With r2SCAN+rVV10, we obtain for monoclinic Y₄AsTe₂S [P2/m] a unscreened plasma energy of free electrons of 3.38 eV, a least unscreened plasma energy over polarisations of 2.40 eV, a lowest plasmon of 16.56 eV, a sunlight absorbed by an opaque piece of 55 %, a daylight through a 10 nm film of 54 % and a width of hyperbolic range of 0.65 eV. Calculations on monoclinic CaNF [C2/m] with DFT (r2SCAN) yield an electron mass (along b) of 1.3 m_e and an electron mass (along a) of 1.4 m_e. With r2SCAN+U, we obtain for monoclinic CaCu(SeO₃)₂ (calcium copper selenite) [C2/c] a nearest neighbours (Se–O) of 1.66 Å, a nearest neighbours (Cu–O) of 1.94 Å and a nearest neighbours (Ca–O) of 2.43 Å. With hybrid DFT (HSE06), we obtain for monoclinic C₈H₇ClO₂ [P2₁/c] a computed least direct gap of 5.28 eV and a computed band gap with spin-orbit coupling of 5.28 eV. With r2SCAN+rVV10, we obtain for monoclinic Ge₃(BF₄)F₅ [P2₁/c] a mean Bader charge (Ge) of 1.58 e, a mean Bader charge (B) of 2.52 e and a mean Bader charge (F) of -0.81 e. Calculations on Rb2TlMoBr6 [Pmmn] with r2SCAN+U+rVV10 yield a band centre from the valence band top (filled shells, Mo 4d) of -2.35 eV, an electrons per atom (filled shells, Br 4p) of 5.5 and a band centre from the valence band top (filled shells, Br 4p) of -1.60 eV. With hybrid DFT (HSE06), we obtain for monoclinic Tl₂NbI₄Br₂ [C2/m] a computed least direct gap of 1.51 eV. Calculations on tetragonal Mg₂Ag₂Zn₅Al [P4/mbm] with DFT (r2SCAN) yield a field gradient Vzz (Al) of -1.79 ×10²¹ V/m², a field gradient's asymmetry (Al) of 0.00, a quadrupole coupling size (Al) of 6.36 MHz and a highest NQR line (Al) of 1.91 MHz. Calculations on cubic NbFe₄Ga [F4̄3m] with DFT (r2SCAN) yield a nearest neighbours (Fe–Fe) of 2.39 Å, a nearest neighbours (Fe–Ga) of 2.82 Å and a nearest neighbours (Nb–Fe) of 2.82 Å. Calculations on monoclinic SrPt(PO₄)₂ [C2/c] with DFT (r2SCAN) yield a volume of 12.8 Å³ per atom. With hybrid DFT (HSE06), we obtain for Ni5SnO4(BO3)2 [Pnma] a computed band gap with spin-orbit coupling of 4.33 eV. Calculations on rhombohedral Li₂RhOsO₆ [R3] with DFT (r2SCAN) yield a magnetic moment of 0.07 μB per atom. Calculations on tetragonal Rh₂Zn₂Ge [P4/mbm] with DFT (r2SCAN) yield a resistivity times mean free path along worst axis of 19.7 ×10⁻¹⁶ Ω m². With DFT (r2SCAN), we obtain for Sr2AgSn5 [I4mm] an interband ε2 (0.5 eV) of 55, an interband ε2 (0.75 eV) of 78, an interband ε2 (1 eV) of 38, an interband ε2 (1.25 eV) of 29, an interband ε2 (1.5 eV) of 23 and an interband ε2 (2 eV) of 20. Calculations on monoclinic Ba₆BiAs₂P [P2₁/c] with r2SCAN+rVV10 yield an electrons per atom (filled shells, As 4s) of 1.8, a band centre from the valence band top (filled shells, As 4s) of -8.69 eV, an electrons per atom (filled shells, As 4p) of 4.9, a band centre from the valence band top (filled shells, As 4p) of -0.71 eV, an electrons per atom (filled shells, P 3p) of 5.0 and a band centre from the valence band top (filled shells, P 3p) of -0.95 eV. With DFT (r2SCAN), we obtain for tetragonal BaCrPdAs₂ [I4̄m2] a magnetic moment of 0.00 μB per atom. With r2SCAN+U, we obtain for monoclinic CuP₂O₆ (copper(II) metaphosphate) [C2/c] a field gradient Vzz (Cu) of 26.9 ×10²¹ V/m², a field gradient's asymmetry (Cu) of 0.06, a quadrupole coupling size (Cu) of 143 MHz, a highest NQR line (Cu) of 71.5 MHz, a field gradient Vzz (P) of -7.44 ×10²¹ V/m² and a field gradient's asymmetry (P) of 0.34. Calculations on Ba2CeRuO6 [Fm-3m] with DFT (r2SCAN) yield a quadrupole coupling size (Ru) of 166 MHz, a highest NQR line (Ru) of 49.9 MHz, a field gradient Vzz (O) of 4.44 ×10²¹ V/m², a field gradient's asymmetry (O) of 0.22, a quadrupole coupling size (O) of 2.75 MHz and a highest NQR line (O) of 0.816 MHz. With DFT (r2SCAN), we obtain for Ba4PdAg2 [C2/m] a mean Bader basin volume (Ba) of 40.2 Å³, a mean Bader basin volume (Pd) of 43.7 Å³ and a mean Bader basin volume (Ag) of 39.4 Å³. Calculations on orthorhombic BaCa₂Al₂Ge₂ [Immm] with DFT (r2SCAN) yield a plasma frequency of 2.49 eV, a rms Fermi velocity of 4.83 ×10⁵ m/s, a resistivity times mean free path of 39.1 ×10⁻¹⁶ Ω m², a lowest plasma frequency of 0.88 eV, a highest plasma frequency of 3.38 eV and a resistivity times mean free path along best axis of 21.8 ×10⁻¹⁶ Ω m². Calculations on orthorhombic ScPTe [Pmm2] with r2SCAN+rVV10 yield a permittivity at 633 nm (ε1) of 10 and a permittivity at 633 nm (ε2) of 12. Calculations on C16H16O14U [P-1] with r2SCAN+rVV10 yield an elastic constant (C11) of 44.0 GPa, an elastic constant (C12) of 17.2 GPa, an elastic constant (C13) of 18.5 GPa, an elastic constant (C22) of 18.8 GPa, an elastic constant (C23) of 11.7 GPa and an elastic constant (C33) of 89.9 GPa. With r2SCAN+U+rVV10, we obtain for triclinic PbCu₂MnCl₈ [P1̄] a nearest neighbours (Cu–Cl) of 2.20 Å, a nearest neighbours (Mn–Cl) of 2.34 Å and a nearest neighbours (Pb–Cl) of 2.86 Å. Calculations on monoclinic BaPb₅S₆ [C2/m] with r2SCAN+rVV10 shifted to the HSE06 gap yield a refractive index at long wavelengths of 3.25, an electronic permittivity of 10.6, a refractive index at 589 nm of 4.03, a birefringence at long wavelengths of 0.030, a birefringence at 589 nm of 0.133 and an onset of direct absorption at 1 per μm of 1.81 eV. With r2SCAN + SOC, we obtain for monoclinic C₁₅H₂₁BrO₂ [P2₁] a valence spin splitting of 0.00 meV and a conduction spin splitting of 0.00 meV. With r2SCAN+U, we obtain for monoclinic CuNi(SO₄)₂ [P2₁/c] a field gradient Vzz (Cu) of -17.1 ×10²¹ V/m², a field gradient's asymmetry (Cu) of 0.06, a quadrupole coupling size (Cu) of 91.1 MHz, a highest NQR line (Cu) of 45.6 MHz, a field gradient Vzz (Ni) of -2.70 ×10²¹ V/m² and a field gradient's asymmetry (Ni) of 0.52. Calculations on monoclinic Cr₅Te₂Se₆ [C2/m] with DFT (r2SCAN) yield an electrons per atom (filled shells, Se 4p) of 4.6 and a band centre from the Fermi level (filled shells, Se 4p) of -3.12 eV. With r2SCAN+rVV10, we obtain for orthorhombic FrFeTe₂ [Immm] a distance to the next valence band of its spin of 0.19 eV. With r2SCAN+U shifted to the HSE06 gap, we obtain for pyrochlore Hg₂Mn₂SF₆ a refractive index at long wavelengths of 1.86, an electronic permittivity of 3.44, a refractive index at 589 nm of 1.91, an onset of direct absorption at 1 per μm of 3.19 eV, a computed onset above band gap of 1.97 eV and an onset of direct absorption at 10 per μm of 5.05 eV. Calculations on NiRhIr [C2/m] with hybrid DFT (HSE06) yield a computed band gap of 0.00 eV. With DFT (r2SCAN), we obtain for orthorhombic BaSrZn₄ [Imm2] (remark: metallic, and in good metals electrons carry most of the heat) an electronic thermal conductivity by Wiedemann Franz at 300 K of 9.8 W/(m K), a bulk over shear modulus of 3.29, a longitudinal sound speed of 3.02 km/s, a transverse sound speed of 1.40 km/s, a mean sound speed of 1.58 km/s, a Debye temperature of 162 K and a minimum lattice thermal conductivity of 0.38 W/(m K). With r2SCAN+rVV10, we obtain for triclinic KLiAg₂Cl₆ [P1] a formation energy of -1.22 eV per atom.